Calculations on interstitial Re in diamond cubic Si (Fd-3m) (charge -1, spin 1, about Td symmetry, nucleus: Si with 4 Si at 2.35 to 2.36 Å, 8.17 Å from the atom with the most spin, mean of 12 alike) with hybrid DFT (HSE06) (remark: sensitive to the k-mesh) yield a Voronoi atomic spin population ρ of 0.006 electrons, a s-orbital spin population in the atom's PAW sphere of 0.001 electrons and a local p-channel spin population (PAW-sphere projection) of 0.001 electrons.
With hybrid DFT (HSE06), we obtain for a silicon vacancy complexed with substitutional phosphorus on the silicon site (VSi–PSi) in 4H-SiC (P6₃mc) (4H polytype, charge -2, spin 1/2, on the hexagonal site of Si and the quasi-cubic site of Si, about C1 symmetry, nucleus: Si with 4 C at 1.83 to 1.91 Å, 1.83 Å from the atom with the most spin, the lower in isotropic coupling's size of 2 such) a Voronoi atomic spin population ρ of 0.005 electrons, a s-orbital spin population in the atom's PAW sphere of -0.003 electrons, a local p-channel spin population (PAW-sphere projection) of -0.008 electrons and a N_d↑ − N_d↓ in the atom's PAW sphere of 0.010 electrons.
With r²SCAN on HSE06 geometries, we obtain for hydrogen at an interstitial site complexed with substitutional lanthanum on the hafnium site (Hᵢ–La_Hf) in baddeleyite-type HfO₂ (charge +1, spin 1/2, about C1 symmetry, nucleus: Hf with 7 O at 2.02 to 2.28 Å, 3.91 Å from the atom with the most spin) a Voronoi atomic spin population ρ of 0.004 electrons.